First-principles data

According to DFT-r2SCAN, ditungsten nitride in No. 194 has a plasma energy of 5.6 eV, a root mean square Fermi speed of 0.52 ×10⁶ m/s, a states of both spins at Fermi level of 0.54 per eV per atom, an electron phonon coupling lambda of 0.60, a transport electron phonon coupling of 0.64 and a phonon energy below which half of the transport coupling lies of 19 meV.

At the DFT-r2SCAN level, TaNbO₅ in No. 9 shows a mean on site force constant (Ta) of 484 N/m, a mean on site force constant (Nb) of 581 N/m and a mean on site force constant (O) of 236 N/m.

At the DFT-r2SCAN level, Ca6N2Se3 in R-3c (at 300 K) shows a lattice thermal conductivity within one 100 nm grain (a) of 1.6 W/(m K), a lattice thermal conductivity within one 100 nm grain (b) of 1.6 W/(m K) and a lattice thermal conductivity within one 100 nm grain (c) of 3.0 W/(m K).

According to HSE06+SOC, holes in PtHg₄ in No. 229 has a Seebeck coefficient at 300 K (doping 1e+18 per cm³) of 18 μV/K, a Seebeck coefficient at 300 K (doping 1e+19 per cm³) of 18 μV/K, a Seebeck coefficient at 300 K (doping 1e+20 per cm³) of 18 μV/K and a Seebeck coefficient at 300 K (doping 1e+21 per cm³) of 13 μV/K.

At the r2SCAN+U level, CaMg₆NiO₈ in No. 123 shows a mean phonon frequency (Ca) of 329 cm-1, a mean phonon frequency (Mg) of 322 cm-1, a mean phonon frequency (Ni) of 206 cm-1 and a mean phonon frequency (O) of 419 cm-1.

According to r2SCAN+U, MnFeSiO4 in Pnma has a highest phonon frequency of 1019 cm-1, a highest longitudinal phonon frequency at gamma of 1019 cm-1, a mean phonon frequency of 406 cm-1, a Debye temperature of the mean phonon frequency of 779 K, a widest phonon gap of 229 cm-1 and a zero point energy of 75.5 meV/atom.

At the r2SCAN+SOC level, electrons in RbZn(HSeO3)2Cl in P2/c shows a Seebeck coefficient at 300 K (doping 1e+18 per cm³) of -533 μV/K, a Seebeck coefficient at 300 K (doping 1e+19 per cm³) of -336 μV/K, a Seebeck coefficient at 300 K (doping 1e+20 per cm³) of -153 μV/K and a Seebeck coefficient at 300 K (doping 1e+21 per cm³) of -50 μV/K.

According to PBEsol+U, Ni₅O₈ in No. 12 has a static dielectric constant of 13.5.

At the r2SCAN+rVV10 level, CdZnSe₂ in No. 115 (at 300 K) shows a lattice thermal conductivity (a) of 6.9 W/(m K), a lattice thermal conductivity (b) of 6.9 W/(m K) and a lattice thermal conductivity (c) of 6.0 W/(m K).

According to r2SCAN+SOC, holes in IrP3O9 in P-1 (remark: The holes are so heavy that they may hop rather than move in bands, which the calculation assumes) has a Seebeck coefficient at 900 K (doping 1e+18 per cm³) of 784 μV/K, a Seebeck coefficient at 900 K (doping 1e+19 per cm³) of 585 μV/K, a Seebeck coefficient at 900 K (doping 1e+20 per cm³) of 386 μV/K and a Seebeck coefficient at 900 K (doping 1e+21 per cm³) of 182 μV/K.

According to DFT-r2SCAN, Zn₂TiF₈ in No. 12 has an isochoric specific heat at 298 K of 0.694 J/(g K).

According to DFT-r2SCAN, ZnScRhO₄ in No. 74 (at 600 K) has a lattice thermal conductivity of 11 W/(m K), an isotopically pure lattice thermal conductivity of 11 W/(m K), a lattice thermal conductivity in 100 nm grains of 6.7 W/(m K), a lattice thermal diffusivity of 3.3 mm²/s, an isochoric heat capacity of 3.39 MJ/(m³ K) and a heat capacity weighted anharmonic linewidth percent of frequency of 2.1.